## H_i point defect near the interface of a-Al$_{2}$O$_{3}$ on a-SiO$_{2}$, on the a-SiO$_{2}$ side, 1.5 Å from interface 2, bonds: 1 O at charge +1, 1 Al at charge -1
HSE06 hybrid DFT results
remark: one site in one model; a metastable level; its depth differs with its charge; this method missed its lab check
E$_{t}$ − E$_{v}$ (0/-1), a-Al$_{2}$O$_{3}$: 1.83 eV
separation between the amorphous Al$_{2}$O$_{3}$ conduction-band edge and the 0/-1 trap level, E$_{C}$ − E$_{t}$: 3.61 eV
E$_{t}$ − E$_{v}$ (0/-1), a-SiO$_{2}$: 2.31 eV
separation between the amorphous SiO$_{2}$ conduction-band edge and the 0/-1 trap level, E$_{C}$ − E$_{t}$: 5.16 eV

## exchange reaction TaF$_{5}$(g) + SiH$_{2}$I$_{2}$(g) → TaF$_{4}$I(g) + SiH$_{2}$FI(g)
r2SCAN-D4//ωB97X-D3(BJ) results
remark: not checked against measurements
Δ‡H at 298 K (singlet PES, referenced to separated reactants): 41.5 kJ mol⁻¹

## free pair of neutral copper and selenium atoms, lowest state identified, negative values mean the selenium end is negative
scalar-relativistic r2SCAN results
permanent dipole moment (PDM) at R = 2 Å: -3.32 D

## wurtzite aluminium nitride, carbon-silicon pair (C$_{\mathrm{N}}$–Si$_{\mathrm{Al}}$), ground-state configuration in each charge state
DD-r2SCAN results
remark: the pair may not be bound; not checked against measurements
double donor level (2+/1+) above E$_{v}$: 0.50 eV
d(E$_{T}$ − E$_{V}$)/dp, +2/+1 level: -11 meV/GPa
d[E$_{C}$ − ε(+2/+1)]/dP: 55 meV/GPa

## a free-standing (001) film of 4 cation layers cut from tetragonal (P42/nmc) ZrO2, indexed on a 3.6 × 3.6 × 5.2 Å cell, in-plane lattice relaxed, with areas as cut, bare
r2SCAN+rVV10 results
remark: not checked against measurements; the film left that phase as it relaxed, and what it became depends on the search
effective coordination number (ECN) in cation layer 1 from the surface, top and bottom averaged: 5.1
effective coordination number (ECN) in cation layer 2 from the surface, top and bottom averaged: 6.1

## gas-phase dissociation Mg(EtCp) → Mg + EtCp
PBE0-D3(BJ)//ωB97X-D3(BJ) results
remark: not checked against measurements
energy required to break the bond at T = 0 K: 1.88 eV

## diamond cubic elemental silicon (space group Fd$\bar{3}$m, No. 227), interstitial scandium (Sc$_{\mathrm{i}}$), total magnetization (μB): 0 for q = +3, 1 for q = +2
HISS results
remark: such values missed their lab check
vertical emission energy for radiative capture of an electron by the defect in charge state +3: 1.12 eV
vertical electron photoionization energy of the defect in charge state +2: 1.24 eV
vertical PL energy, valence band hole captured by the defect at q = +2: 0.18 eV
vertical photoionization energy for hole emission from charge state +3: 0.30 eV

## single sulfur vacancy close to the hBN/1L MoS$_{2}$ heterointerface, 1.5 Å deep in single-layer MoS$_{2}$ (interface 2), Mo-coordinated site, CN = 3
HSE06+D3(BJ) results
remark: one site in one model
total spin magnetic moment (q = +1): 1 Bohr magnetons
d$_{min}$(Mo–Mo) across the vacancy, q = +1: 3.18 Å
largest local magnetic moment by Hirshfeld analysis, on Mo, charge state +1: 0.22 Bohr magnetons

## free pair of neutral vanadium and yttrium atoms, lowest-energy electronic state found
scalar-relativistic r2SCAN results
highest occupied one-electron energy level at an internuclear separation of 2 Å: -3.43 eV
highest occupied one-electron energy level at an internuclear separation of 2.2 Å: -2.89 eV

## zinc blende indium monoantimonide, substitutional iron on the indium site (Fe$_{\mathrm{In}}$)
r2SCAN+rVV10 results
unpaired-electron count n$_{unp}$ at a net charge of 0: 5
Fe local moment for q = 0 (PAW sphere): 3.49 Bohr magnetons

## zinc-blende-type AlN alloyed with Sc at a cation fraction of 12.5%, zero external stress, random alloy modelled by one Al$_{42}$Sc$_{6}$N$_{48}$ SQS
r2SCAN+rVV10 results
unit-cell edge length a: 4.428 Å

## gaseous BCl2(acac)⁻, doublet, anion of: (acetylacetonato)dichloroborane
ωB97X-D3(BJ) results
Hirshfeld charge on B: 0.16 e
min. signed Hirshfeld charge on one Cl atom: -0.29 e
highest q$_{Hirshfeld}$ among the Cl atoms: -0.27 e
net Hirshfeld charge on the acetylacetonato ligand: -0.60 e
Hirshfeld spin population on the B atom: 0.02
lowest Hirshfeld spin population on a single Cl atom: 0.00

## zinc blende gallium monophosphide, substitutional copper on the gallium site (Cu$_{\mathrm{Ga}}$)
r2SCAN with HSE06 band edges results
remark: a further charge may be stable; this method missed its lab check
minimum stable charge state: -2 e

## gaseous RhF2, name: rhodium difluoride
ωB97X-D3(BJ) results
Hirshfeld charge on Rh: 0.62 e
Hirshfeld partial charge on each fluorine atom: -0.31 e
Hirshfeld spin population on the Rh atom: 2.50
Hirshfeld ρ$_{s}$ per F atom: 0.25

## amorphous mixed oxide of indium, gallium and zinc in the atomic proportions 2:2:1, O atom (bonded to 2 In and 1 Ga; to 2 In and 2 Ga without the defect; 2.91 Å from the defect) at interstitial H (charge -1; as a hydroxyl; nearest metals In at 2.6 Å, Ga at 2.7 Å, In at 2.8 Å, In at 2.9 Å and In at 2.9 Å)
r2SCAN meta-GGA results
remark: not checked against measurements; a learned potential made the glass; the structure isn't a minimum in HSE06; metals trap two of the electrons, and in HSE06 such forms are almost never as stable as charge +1; includes a lasting rearrangement of the glass; without the cell's charged background, about 0.2 eV higher per unit of positive charge; with the core hole its sign may differ
initial-state oxygen 1s core-electron binding energy minus its mean value in the film without defects: -0.26 eV
O 1s BE shift (initial state only, same atom, defective minus pristine): -0.41 eV

## Sc-substituted wurtzite AlN (33.3% cation-site substitution), (0001) film, +3% epitaxial strain, one Al$_{32}$Sc$_{16}$N$_{48}$ SQS supercell
r2SCAN+rVV10 results
effective coordination number of Al: 4.0
mean interatomic distance from Al to its bonded neighbors: 1.926 Å
effective coordination number of Sc: 4.2
mean interatomic distance from Sc to its bonded neighbors: 2.109 Å
effective coordination number of N: 3.8
mean interatomic distance from N to its bonded neighbors: 1.969 Å

## β-Si3N4 (space group P63/m), O on N's site next to interstitial O, charge 0, spin 1/2, on the N site with 3 Si at a mean 1.73 Å, about Cs symmetry, nucleus: O with 1 Si at 1.64 Å, part of the defect and with the most spin
DD-PBE0 on HSE06 geometries results
a$_{iso}$(¹⁷O): -47.1 MHz
A$_{dip}$(¹⁷O) (A∥ = A$_{iso}$ + 2A_dip): -106 MHz
¹⁷O quadrupolar coupling constant C$_{Q}$: -10.8 MHz
net unpaired spin inside the atomic Voronoi polyhedron: 0.653 electrons

## O_i in a-In-Ga-Zn-O (In:Ga:Zn = 1:3:6), site geometry at q = 0: peroxide, O(1)–Ga 1.92 Å, O(1)–Zn 2.23 Å, O(2)–Ga 1.92, 1.94 Å
HISS results
remark: a learned potential made the glass; not checked against measurements, and a related check on crystals missed; a single hole may be bound too weakly; one site in one model; a lower form of another sort isn't counted
correlation energy U including structural relaxation: -1.35 eV

## D019 MoRh$_{3}$ (space group P6$_{3}$/mmc, No. 194), r²SCAN geometry
r2SCAN + Boltzmann transport with a constant mean free path results
remark: this method missed its lab check
Hall carrier concentration n$_{H}$ at 295 K (from the magnitude of the mean R$_{H}$): 6.58 ×10²² cm⁻³
μ$_{H}$/λ at 295 K (mean free path λ in nm): 1.06 cm² V⁻¹ s⁻¹

## CuAl2 (space group I4/mcm), Ti-Ti pair (Ti on Al's site), θ phase structure, 96-site supercell, 2.72 Å apart, on lattice sites 2.69 Å apart, sharing no host neighbours
PBEsol on rescaled r2SCAN geometries results
remark: not checked against measurements; may not be converged with the k-mesh
E$_{b}$ (positive if bound): -0.017 eV

## polar orthorhombic HfO$_{2}$ (space group Pca2_1) with 12.5% of the cations replaced by Al and 6.25% of the anions replaced by F, zero external stress, random alloy modelled by one Hf$_{28}$Al$_{4}$O$_{60}$F$_{4}$ SQS
HSE06 hybrid DFT results
remark: not checked against measurements; a more distorted form of the stress-free polar phase is lower
calculated band-gap energy (counting any defect levels): 6.21 eV

## 4H-carborundum, phosphorus-carbon pair (P$_{\mathrm{Si}}$–C$_{\mathrm{i}}$), 4H polytype, charge -1, C1 but nearly Cs symmetry, atom: the defect's C, with 1 C, 1 P and 3 Si as neighbours
r2SCAN meta-GGA results
Einstein frequency along the stiffest axis (all other atoms fixed): 1212 cm^-1
single-atom vibrational frequency along the axis of intermediate stiffness with all other atoms frozen: 822 cm^-1
Einstein-oscillator wavenumber ν̃_E for one atom vibrating along its axis of smallest force constant in an otherwise rigid lattice: 328 cm^-1

## amorphous Al2O3 with 7.2 OH per nm², Br atom (bonded to Hf, and to Al of the surface) of intact adsorbed HfBr4, coverage 0.90 per nm²
PBEsol ΔSCF on r2SCAN+rVV10 geometries results
remark: its lab check passed, but had no case like this; one small patch, and a learned potential made the glass; the surface is metastable, as it has a lower form; a bond of the surface opens
Br 3d5/2 BE (vs. E$_{vac}$ of the adsorbate-free surface, one-point calibration to experiment): 73.83 eV

## the reaction MoOF2* → MoF2* + O* on Mo(111)
rev-vdW-DF2 results
remark: this method puts whole depositions too far uphill
Δ$_{r}$E for separately adsorbed species: 0.13 eV